DFT results

With r2SCAN+U, we obtain for InCr2F6 [C2, monoclinic] a bulk-to-shear modulus ratio of 2.83, a longitudinal speed of sound of 3.61 km s⁻¹, a shear sound velocity of 1.77 km s⁻¹, an average elastic wave velocity vm of 1.99 km s⁻¹, a Debye characteristic temperature of 232 K and a theoretical minimum κL of 0.61 W/(m K).
Calculations on Ru2HfAl [P4/mmm, tetragonal] with DFT-r2SCAN (remark: metallic, and in good metals electrons carry most of the heat) yield a bulk-to-shear modulus ratio of 2.09, a longitudinal speed of sound of 5.58 km s⁻¹, a shear sound velocity of 3.01 km s⁻¹, an average elastic wave velocity vm of 3.36 km s⁻¹, a Debye characteristic temperature of 405 K and a theoretical minimum κL of 1.1 W/(m K).